Calculated properties

Q: What does r²SCAN+D3(BJ) give for a neutral Sr vacancy in SrZrGeO5 [C2/c] (32-atom cell, from the pure elements) (remark: doubtful: it includes the strain energy of another functional's geometry)?
A: The defect formation energy is 10.75 eV.

Task: estimate the r²SCAN result for the V_In× defect in ordered In₀.₂₅Ga₀.₇₅S [R3m] (32-atom cell, from the pure elements) (remark: doubtful: it includes the strain energy of another functional's geometry).
Answer: defect formation energy 3.48 eV

Task: estimate the r²SCAN result for the Ni_Al× defect in AlNiHf₄ [P4/mcc] (24-atom cell, from the pure elements).
Answer: defect formation energy 0.45 eV

Task: estimate the r²SCAN+SOC result for the V_Al× defect in ordered Zr₂Ga₀.₅Al₀.₅ [P4/mcc] (24-atom cell, from the pure elements).
Answer: defect formation energy 2.45 eV

Q: What does rev-vdW-DF2 give for the V_Ta× defect (site 2 of 2) in Nb₃Ta₂HfC₆ [P3m1] (48-atom cell, from the pure elements) (remark: doubtful: it includes the strain energy of another functional's geometry)?
A: The defect formation energy is 4.98 eV.

Task: estimate the SOGGA result for the V_Hg× defect in Ga₂HgS₂Se₂ [P1] (35-atom cell, from the pure elements) (remark: doubtful: it includes the strain energy of another functional's geometry).
Answer: defect formation energy 2.29 eV

Q: What does AM05 give for the Vac_Mo× defect in MoV₂B₆ [P6/mmm] (54-atom cell, from the pure elements) (remark: doubtful: it includes the strain energy of another functional's geometry)?
A: The defect formation energy is 1.30 eV.

Task: estimate the MACE-MPA-0 (machine-learned potential) result for the V_W× defect (site 1 of 2) in CrW₂TaN₄ [P1] (32-atom cell, from the pure elements).
Answer: defect formation energy 0.30 eV

Q: What does GGA-PBEsol give for a neutral Sc-on-Te antisite (next to 3 Cu and 2 Sc) in CsSc3Cu2Te6 [C2/m] (36-atom cell, from the pure elements) (remark: doubtful)?
A: The defect formation energy is 2.93 eV.

Task: estimate the r²SCAN+D3(BJ)-ATM+SOC result for a neutral S vacancy (site 2 of 3) in Ti2Pt2S3Se5 [Pm] (24-atom cell, from the pure elements) (remark: doubtful: it includes the strain energy of another functional's geometry).
Answer: defect formation energy 2.18 eV

Task: estimate the MS0 result for a neutral I-on-Pb antisite (site 2 of 2) in InPb2I5 [Fmmm] (32-atom cell, from the pure elements) (remark: doubtful: it includes the strain energy of another functional's geometry).
Answer: defect formation energy 2.94 eV

Q: What does PET-OMat-S (machine-learned potential) give for the V_Si× defect (site 1 of 5) in ordered Sn₀.₂₅Si₀.₇₅ [P4̄m2] (24-atom cell, Sn-rich)?
A: The defect formation energy is 2.08 eV.

Q: What does r²SCAN give for the Nᵢ× defect in Al₄Ti₈C₃N [P2/m] (32-atom cell, from the pure elements)?
A: The defect formation energy is -1.39 eV.

Q: What does MACE-MPA-0 (machine-learned potential) give for a neutral Xe interstitial in Sr4SbP2 [I-42d] (28-atom cell, from the pure elements) (remark: doubtful: the cells may differ in a second way, such as a distortion that only some of them made, so their differences needn't come from the stated change)?
A: The defect formation energy is -0.34 eV.

Task: estimate the r²SCAN+D3(BJ)-ATM result for the V_Te× defect (next to 1 Hf and 2 Nb) in a sheet of NbHf₂Te₆ (27-atom cell, from the pure elements).
Answer: defect formation energy 1.93 eV

Q: What does GGA-PBEsol give for a neutral Sb-on-In antisite (site 1 of 6) in In6P2AsSb3 [Pm] (24-atom cell, from the pure elements)?
A: The defect formation energy is 1.29 eV.

Q: What does HSE06 give for the Al_Nb× defect (next to 4 Nb and 12 V) in AlV₈Nb₃ [P3m1] (36-atom cell, from the pure elements) (remark: doubtful: it includes the strain energy of another functional's geometry)?
A: The defect formation energy is 0.29 eV.

Task: estimate the LAK result for a neutral Se vacancy in ZrNbSe2Te2 [P2/m] (24-atom cell, from the pure elements) (remark: doubtful: it includes the strain energy of another functional's geometry).
Answer: defect formation energy 1.75 eV

Q: What does r²SCAN give for the Ga_Sb× defect in Ga₂SbBi [P4̄m2] (32-atom cell, from the pure elements) (remark: doubtful)?
A: The defect formation energy is 0.69 eV.

Q: What does GGA-PBEsol give for the Zn_Pt× defect (4-fold site) in ZnPt₇Si₂ [I4/mmm] (30-atom cell, from the pure elements)?
A: The defect formation energy is 1.20 eV.

Task: estimate the HSE06 result for the V_O× defect (next to 3 Y) in Y₂BaO₄ [Cmcm] (28-atom cell, from the pure elements) (remark: doubtful: it includes the strain energy of another functional's geometry).
Answer: defect formation energy 6.92 eV

Q: What does r²SCAN give for the Y_Sc× defect (site 1 of 2) in AlSc₄Y₂N₇ [R3̄m] (42-atom cell, from the pure elements)?
A: The defect formation energy is 0.89 eV.

Task: estimate the HSE06 result for the V_Sc× defect in Pt₈Sc₂As [P4/mmm] (33-atom cell, from the pure elements) (remark: doubtful: it includes the strain energy of another functional's geometry).
Answer: defect formation energy 6.54 eV

Q: What does r²SCAN+rVV10 give for a neutral Au-on-Ni antisite in Ni2AuAgSn4 [C2/m] (32-atom cell, from the pure elements)?
A: The defect formation energy is 0.42 eV.

Task: estimate the rVV10 result for the neutral vanadium self-interstitial in VNbI₆ [P3̄1m] (24-atom cell, from the pure elements).
Answer: defect formation energy 0.60 eV

Q: What does GGA-PBEsol give for the V_Zn× defect in ZnAuLaAs₂ [P3m1] (45-atom cell, from the pure elements)?
A: The defect formation energy is 0.78 eV.

Q: What does HSE06 give for the V_O× defect (site 3 of 4) in Zn₂CuP₂O₈ [P1̄] (26-atom cell, from the pure elements)?
A: The defect formation energy is 4.88 eV.

Q: What does optPBE-vdW give for the V_Ir× defect in BiIrO₄ [P1̄] (36-atom cell, from the pure elements) (remark: doubtful: it includes the strain energy of another functional's geometry)?
A: The defect formation energy is 5.53 eV.

Task: estimate the r²SCAN+rVV10 result for a neutral Fe-on-Cr antisite in CrFe2GaC [P4/mmm] (30-atom cell, from the pure elements).
Answer: defect formation energy 0.26 eV

Q: What does HSE06 give for a neutral Ti vacancy in TiMo2Si2C5 [R3m] (40-atom cell, from the pure elements) (remark: doubtful: it includes the strain energy of another functional's geometry)?
A: The defect formation energy is 5.50 eV.

Q: What does LDA give for the V_Se× defect (next to 1 Hf and 2 Sn) in PtSnHfSe₆ [Cm] (27-atom cell, from the pure elements) (remark: doubtful: it includes the strain energy of another functional's geometry)?
A: The defect formation energy is 1.81 eV.

Task: estimate the HSE06 result for a neutral Au-on-Bi antisite (next to 4 Au, 3 Bi and 3 In) in AuInBi [P3m1] (36-atom cell, from the pure elements) (remark: doubtful: it includes the strain energy of another functional's geometry).
Answer: defect formation energy 0.22 eV